First-principles data

Task: estimate the r²SCAN result for the YPt2Sn(10-10) surface [P6_3/mmc] (film thickness 7.8 Å).
Answer: calculated bandgap 0.00 eV

Task: estimate the HSE06 result for Y5HfP6 [C2/m].
Answer: calculated bandgap 0.00 eV

Task: estimate the r²SCAN result for the BaPdSi3(100) surface [I4mm] (film thickness 6.6 Å).
Answer: calculated bandgap 0.00 eV

Task: estimate the HSE06 result for the ScRhGe(010) surface [Pnma] (film thickness 4.1 Å).
Answer: calculated bandgap 0.00 eV

Task: estimate the HSE06 result for TlHBr2 [I4/mcm].
Answer: calculated bandgap 3.44 eV

Q: What does BEEF-vdW give for the Ba2SrMg(110) surface [P4mm] (film thickness 9.0 Å)?
A: The calculated bandgap is 0.00 eV.

Q: What does GGA-PBEsol give for the InMnGaF6(11-20) surface [P312] (film thickness 10.9 Å)?
A: The calculated bandgap is 2.28 eV.

Q: What does HISS give for the (11-20) face of Sc2Te3 (scandium sesquitelluride) [R-3] (film thickness 10.6 Å)?
A: The calculated bandgap is 1.60 eV.

Q: What does HSE06 give for the L12 Pt3Sn(311) surface [Pm-3m] (film thickness 7.2 Å)?
A: The calculated bandgap is 0.00 eV.

Q: What does PBEsol+DMFT give for the CrCo3(0001) surface [P6_3/mmc] (film thickness 7.8 Å)?
A: The calculated bandgap is 0.00 eV.

Q: What does HSE06 give for PtTeSe3S [P1]?
A: The calculated bandgap is 0.51 eV.

Task: estimate the DD-r2SCANH result for Cs2KMoBr4Cl2 [I4/mmm].
Answer: calculated bandgap 5.22 eV

Q: What does DD-PBE0 give for K2HfH2F4 [Amm2]?
A: The calculated bandgap is 6.43 eV.

Task: estimate the mBEEF result for the GaAlGe(110) surface [F-43m] (film thickness 11.0 Å).
Answer: calculated bandgap 0.00 eV

Q: What does HSEsol give for Y5PtZn4 [P4/mmm]?
A: The calculated bandgap is 0.00 eV.

Task: estimate the HSEsol result for KTaO3 (potassium metatantalate) [Amm2].
Answer: calculated bandgap 3.41 eV
In experiments on KTaO3 (perovskite, Pm-3m), the band gap is 3.5 eV.

Task: estimate the v2-sregTM result for the Mg8Ag2In(010) surface [Imm2] (film thickness 14.2 Å).
Answer: calculated bandgap 0.00 eV

Q: What does r²SCAN give for the Rb2RhF6(11-20) surface [P-3m1] (film thickness 8.8 Å) (remark: doubtful: the gap is so narrow that the bands may be crossed or inverted)?
A: The calculated bandgap is 0.08 eV.

Task: estimate the LDA result for the BaMg2FeH8(10-10) surface [P-3m1] (film thickness 11.7 Å).
Answer: calculated bandgap 1.27 eV

Task: estimate the r2SCAN+rVV10 result for the (10-10) surface of MgZrAl [P-62m] (13.6 Å film).
Answer: calculated bandgap 0.00 eV

Q: What does GGA-PBEsol give for the NpRh2Ge2(100) surface [I4/mmm] (film thickness 6.1 Å)?
A: The calculated bandgap is 0.00 eV.

Task: estimate the HSE12+SOC result for a 2D slab of TaWS3Se [Pm] (2 monolayers).
Answer: calculated bandgap 0.00 eV

Q: What does r²SCAN give for the (101) surface of BaIn2Te4 [P4/nbm] (5.4 Å film)?
A: The calculated bandgap is 1.90 eV.

Task: estimate the DSH result for KHS [Cc].
Answer: calculated bandgap 6.41 eV

Q: What does HSE12s give for a (110)-cut slab of Ta3Ag2 (roughly 7 Å in thickness, outermost Ag sites occupied by Cu)?
A: The calculated bandgap is 0.00 eV.

Task: estimate the HSE06+D3 result for InGaSe2 [Imm2].
Answer: calculated bandgap 1.47 eV

Q: What does GGA-PBEsol give for Ba3LaO4 [C2/m]?
A: The calculated bandgap is 0.00 eV.

Task: estimate the GGA-PBEsol result for the Ti3WRu2(110) surface [P4/mmm] (film thickness 8.7 Å).
Answer: calculated bandgap 0.00 eV

Q: What does HISS give for the beta-silver tetraiodocadmate(101) surface [I-42m] (film thickness 5.7 Å)?
A: The calculated bandgap is 4.04 eV.

Task: estimate the GGA-PBEsol result for the InGa2B2Sb5(11-20) surface [R3m] (film thickness 6.1 Å).
Answer: calculated bandgap 0.00 eV

Task: estimate the evGW0@PBEsol result for the (010) surface of CdZnS2 [Pmc21] (6.9 Å film).
Answer: calculated bandgap 3.94 eV

Task: estimate the HSE12 result for the Cs2NbSeCl5(100) surface [I4mm] (film thickness 10.9 Å).
Answer: calculated bandgap 3.09 eV